Computed values

| crystal | space group | theory | n-type doping limit (E_CBM − E_F) [eV] | p-type pinning energy relative to the VBM [eV] |
|---|---|---|---|---|
| monoclinic zirconia | P21/c | the study of doping limits (r2SCAN, against HSE06's band edges) | -0.43 | 1.10 |